1. TlCd2O2(BO3) (C2/m): DFT-r2SCAN incompressibility 133 GPa
2. TiIn2O5 (Pnma): r2SCAN+rVV10 incompressibility 158 GPa
3. GaCu3Mg2 (P4132): DFT-r2SCAN incompressibility 101 GPa
4. AlMoSi (Fdd2): DFT-r2SCAN incompressibility 190 GPa
5. AgTaMo2S6 (Cmc21): r2SCAN+rVV10 incompressibility 68 GPa
6. Al3Mn3Ge (P4/nmm): DFT-r2SCAN incompressibility 92 GPa
7. BiSc2O (P4/nmm): r2SCAN+rVV10 incompressibility 98 GPa
8. HgRuFe2 (P42/mcm): DFT-r2SCAN incompressibility 143 GPa
9. Ga3Co (P42/mnm): r2SCAN+rVV10 incompressibility 118 GPa
10. Ni2LaSi2 (I4/mmm): DFT-r2SCAN incompressibility 124 GPa
11. perovskite VYO3 (Pnma): DFT-r2SCAN incompressibility 199 GPa
12. Fe3V2O12As (Cmcm): r2SCAN+U incompressibility 99 GPa
13. Ga16Ir7Lu6 (Fm-3m): DFT-r2SCAN incompressibility 144 GPa
14. Sc5Hf3 (P-6m2): DFT-PBEsol incompressibility 78 GPa
15. Ac3TaO7 (Cmcm): r2SCAN+rVV10 incompressibility 141 GPa
16. Au3Pt2 (R-3m): DFT-r2SCAN incompressibility 197 GPa